Q: What does r2SCAN meta-GGA give for V2NiSbPo [P-6m2]?
A: The theoretical density is 8.48 g/cm3, the energy relative to competing phases is 167 meV atom⁻¹, the E_coh per atom is 3.85 eV atom⁻¹ and the DOS at the Fermi level is 0.92 per eV per atom.

Q: What does r2SCAN meta-GGA give for Mn2O(PO4) [C2/c]?
A: The theoretical density is 4.01 g/cm3, the energy relative to competing phases is 20 meV atom⁻¹ and the E_coh per atom is 5.25 eV atom⁻¹.

Task: estimate the r2SCAN+rVV10 result for YAlAs2 [Pnma].
Answer: theoretical density 4.45 g/cm3, energy relative to competing phases 264 meV atom⁻¹ and E_coh per atom 4.51 eV atom⁻¹

Q: What does r2SCAN+rVV10 give for Bi4As2S3 [P3m1]?
A: The theoretical density is 7.37 g/cm3, the energy relative to competing phases is 40 meV atom⁻¹, the E_coh per atom is 3.07 eV atom⁻¹ and the DOS at the Fermi level is 0.04 per eV per atom.

Task: estimate the r2SCAN meta-GGA result for Cu2RhO2F [C2/m].
Answer: theoretical density 6.38 g/cm3, energy relative to competing phases 226 meV atom⁻¹, E_coh per atom 4.06 eV atom⁻¹ and DOS at the Fermi level 0.34 per eV per atom

Task: estimate the r2SCAN meta-GGA result for AgGaSiO5 [P1].
Answer: theoretical density 3.64 g/cm3, energy relative to competing phases 90 meV atom⁻¹ and E_coh per atom 4.83 eV atom⁻¹

Q: What does r2SCAN+U give for Sr2FeOsO6 [I4/m]?
A: The theoretical density is 7.05 g/cm3 and the energy relative to competing phases is -71 meV atom⁻¹.

Q: What does r2SCAN+rVV10 give for Ca3AlSb3 [Pnma]?
A: The theoretical density is 4.15 g/cm3, the energy relative to competing phases is -14 meV atom⁻¹ and the E_coh per atom is 3.70 eV atom⁻¹.
In experiments on it, the density is 4.14 g/cm³ (theoretical density from unit cell).

Task: estimate the r2SCAN meta-GGA result for PtV2O6 [P4_2/mnm].
Answer: theoretical density 7.14 g/cm3 and E_coh per atom 5.54 eV atom⁻¹

Q: What does r2SCAN+rVV10 give for ScInN2 [P-3m1]?
A: The theoretical density is 6.55 g/cm3, the energy relative to competing phases is 79 meV atom⁻¹ and the E_coh per atom is 5.24 eV atom⁻¹.

Task: estimate the r2SCAN meta-GGA result for Co4Si3 [P2_1].
Answer: theoretical density 7.14 g/cm3, energy relative to competing phases 34 meV atom⁻¹, E_coh per atom 5.08 eV atom⁻¹ and DOS at the Fermi level 0.28 per eV per atom

Q: What does r2SCAN+U give for CoFe3In3SnO12 [R3]?
A: The theoretical density is 6.44 g/cm3 and the energy relative to competing phases is 43 meV atom⁻¹.

Q: What does r2SCAN meta-GGA give for Mn2CoZn [P4/nmm]?
A: The theoretical density is 7.45 g/cm3, the energy relative to competing phases is -1 meV atom⁻¹, the E_coh per atom is 3.35 eV atom⁻¹ and the DOS at the Fermi level is 0.20 per eV per atom.

Task: estimate the r2SCAN+U result for Ni3NbO6 [P-3m1].
Answer: theoretical density 5.55 g/cm3, energy relative to competing phases 318 meV atom⁻¹ and DOS at the Fermi level 0.16 per eV per atom

Q: What does r2SCAN+rVV10 give for Nb3Te4 [P6_3/m]?
A: The theoretical density is 7.20 g/cm3, the energy relative to competing phases is -33 meV atom⁻¹, the E_coh per atom is 4.89 eV atom⁻¹ and the DOS at the Fermi level is 0.48 per eV per atom.

Task: estimate the r2SCAN+rVV10 result for Pt3GeSe5 [Pnma].
Answer: theoretical density 9.62 g/cm3, energy relative to competing phases 61 meV atom⁻¹ and E_coh per atom 4.44 eV atom⁻¹